1. TeSe in P2₁2₁2₁, (001) facet, film 5.6 angstroms in thickness: PBEsol average nearest-neighbor distance 2.520 Å, extent of the slab's atomic coordinates along the surface normal 4.342 Å, separation of the closest pair of atoms 2.508 Å
2. Pd₄Sn in Fdd2, (100) facet, film 4.8 angstroms in thickness: r2SCAN average nearest-neighbor distance 2.716 Å, extent of the slab's atomic coordinates along the surface normal 2.397 Å, separation of the closest pair of atoms 2.714 Å
3. Sc₂Te₃ in P2₁/m, (010) facet, film 4.1 angstroms in thickness: HSE06 average nearest-neighbor distance 2.767 Å, extent of the slab's atomic coordinates along the surface normal 3.349 Å, separation of the closest pair of atoms 2.711 Å
4. Ag₂CuZn₃ in Cmmm, (010) facet, film 12.6 angstroms in thickness: r2SCAN average nearest-neighbor distance 2.587 Å, extent of the slab's atomic coordinates along the surface normal 10.86 Å, separation of the closest pair of atoms 2.507 Å
5. MoPt₅Cu₄ in P4/mmm, (101) facet, film 8.2 angstroms in thickness: r2SCAN average nearest-neighbor distance 2.532 Å, extent of the slab's atomic coordinates along the surface normal 8.131 Å, separation of the closest pair of atoms 2.395 Å
6. ThNiSi in I4₁md, (110) facet, film 10.0 angstroms in thickness: r2SCAN average nearest-neighbor distance 2.498 Å, extent of the slab's atomic coordinates along the surface normal 8.492 Å, separation of the closest pair of atoms 2.256 Å
7. HfZr₂Ga₂ in P4/mbm, (100) facet, film 10.8 angstroms in thickness: r2SCAN average nearest-neighbor distance 2.711 Å, extent of the slab's atomic coordinates along the surface normal 9.548 Å, separation of the closest pair of atoms 2.558 Å
8. Co₂Ni₃ in I4/mmm, (110) facet, film 5.2 angstroms in thickness: PBEsol average nearest-neighbor distance 2.408 Å, extent of the slab's atomic coordinates along the surface normal 3.377 Å, separation of the closest pair of atoms 2.398 Å
9. Sr₃Cu₄Al₂ in C2/m, (110) facet, film 8.0 angstroms in thickness: r2SCAN average nearest-neighbor distance 2.668 Å, extent of the slab's atomic coordinates along the surface normal 7.298 Å, separation of the closest pair of atoms 2.409 Å
10. RuPdO₄, thin film exposing the (010) face, ~10 Å thick ({110} of the parent tetragonal lattice), outermost O replaced by S: PBEsol average nearest-neighbor distance 1.986 Å, thickness t measured between outermost atomic centres 9.934 Å, separation between a replacement atom and the closest atom in the rest of the thin film 2.253 Å
11. V5Mn6Si in Cmmm, (010) surface, 6.0 Å film: PBEsol (remark: doubtful) average nearest-neighbor distance 2.398 Å, extent of the slab's atomic coordinates along the surface normal 4.171 Å, separation of the closest pair of atoms 2.382 Å
12. Ca3Zn2As4 in C2/m, (010) surface, 6.2 Å film: r2SCAN average nearest-neighbor distance 2.571 Å, extent of the slab's atomic coordinates along the surface normal 4.517 Å, separation of the closest pair of atoms 2.339 Å
13. Mg₂HfZn₃ in P4/mmm, (110) facet, film 8.9 angstroms in thickness: r2SCAN average nearest-neighbor distance 2.773 Å, extent of the slab's atomic coordinates along the surface normal 7.367 Å, separation of the closest pair of atoms 2.750 Å
14. PtAuSn₄ in P4/mmm, (101) facet, film 11.4 angstroms in thickness: r2SCAN average nearest-neighbor distance 2.792 Å, extent of the slab's atomic coordinates along the surface normal 9.634 Å, separation of the closest pair of atoms 2.703 Å
15. LiZrRhPb in F-43m, (110) surface, 9.2 Å film: r2SCAN average nearest-neighbor distance 2.641 Å, extent of the slab's atomic coordinates along the surface normal 9.763 Å, separation of the closest pair of atoms 2.582 Å
16. Ti₂MoAu in P4/mmm, (110) facet, film 6.8 angstroms in thickness: r2SCAN average nearest-neighbor distance 2.664 Å, extent of the slab's atomic coordinates along the surface normal 4.437 Å, separation of the closest pair of atoms 2.604 Å
17. Hf₃IrAl₃Si₂ in P6̄2m, (101̄0) facet, film 11.3 angstroms in thickness: r2SCAN average nearest-neighbor distance 2.584 Å, extent of the slab's atomic coordinates along the surface normal 10.03 Å, separation of the closest pair of atoms 2.502 Å
18. Cu₂HgSiSeTe₃ in Cm, (010) facet, film 12.8 angstroms in thickness: r2SCAN average nearest-neighbor distance 2.484 Å, extent of the slab's atomic coordinates along the surface normal 12.91 Å, separation of the closest pair of atoms 2.337 Å
19. La3Ti2N6 in I4/mmm, (101) surface, 7.7 Å film: r2SCAN average nearest-neighbor distance 2.091 Å, extent of the slab's atomic coordinates along the surface normal 7.221 Å, separation of the closest pair of atoms 1.892 Å
20. Ca₃PdIn₃Sn₂ in P6̄2m, (101̄0) facet, film 6.5 angstroms in thickness: r2SCAN average nearest-neighbor distance 2.969 Å, extent of the slab's atomic coordinates along the surface normal 5.136 Å, separation of the closest pair of atoms 2.910 Å
21. Ag4Cu3 in I4mm, (100) surface, 5.6 Å film: r2SCAN average nearest-neighbor distance 2.577 Å, separation of the closest pair of atoms 2.396 Å
22. TaTcIrAl in F4̄3m, (110) facet, film 8.7 angstroms in thickness: r2SCAN average nearest-neighbor distance 2.605 Å, extent of the slab's atomic coordinates along the surface normal 6.756 Å, separation of the closest pair of atoms 2.565 Å
23. MnRhTe in F4̄3m, (110) facet, film 8.6 angstroms in thickness: PBEsol average nearest-neighbor distance 2.540 Å, extent of the slab's atomic coordinates along the surface normal 6.751 Å, separation of the closest pair of atoms 2.430 Å
24. Ca₄Pt₃Ag in R3̄m, (101̄0) facet, film 7.1 angstroms in thickness: r2SCAN average nearest-neighbor distance 2.897 Å, extent of the slab's atomic coordinates along the surface normal 5.929 Å, separation of the closest pair of atoms 2.744 Å
25. BaSe₃ in Cmcm, (001) facet, film 11.7 angstroms in thickness: HSE06 average nearest-neighbor distance 2.585 Å, extent of the slab's atomic coordinates along the surface normal 9.916 Å, separation of the closest pair of atoms 2.357 Å
26. Sc4PdIn3 in P4/mmm, (110) surface, 7.0 Å film: r2SCAN average nearest-neighbor distance 2.972 Å, extent of the slab's atomic coordinates along the surface normal 4.824 Å, separation of the closest pair of atoms 2.631 Å
27. MgBiS₂Br in C2/m, (100) facet, film 18.9 angstroms in thickness: HSE06 average nearest-neighbor distance 2.563 Å, extent of the slab's atomic coordinates along the surface normal 17.49 Å, separation of the closest pair of atoms 2.459 Å
28. HfO₂ in C2/m, (010) facet, film 11.8 angstroms in thickness: HSE06 average nearest-neighbor distance 1.999 Å, extent of the slab's atomic coordinates along the surface normal 10.47 Å, separation of the closest pair of atoms 1.923 Å
29. Ba3Se2Po in P-3m1, (10-10) surface, 12.3 Å film: HSE06 average nearest-neighbor distance 3.151 Å, extent of the slab's atomic coordinates along the surface normal 10.55 Å, separation of the closest pair of atoms 3.032 Å
30. Ru₃Ir₂NiAl₂ in P4/mmm, (110) facet, film 9.6 angstroms in thickness: r2SCAN average nearest-neighbor distance 2.528 Å, extent of the slab's atomic coordinates along the surface normal 8.103 Å, separation of the closest pair of atoms 2.391 Å
31. BiAlO₃ in Pcca, (001) facet, film 9.8 angstroms in thickness: HSE06 average nearest-neighbor distance 1.835 Å, extent of the slab's atomic coordinates along the surface normal 7.778 Å, separation of the closest pair of atoms 1.702 Å
32. K₄ZnSb₂ in R3̄m, (101̄0) facet, film 8.6 angstroms in thickness: r2SCAN average nearest-neighbor distance 3.019 Å, extent of the slab's atomic coordinates along the surface normal 8.763 Å, separation of the closest pair of atoms 2.436 Å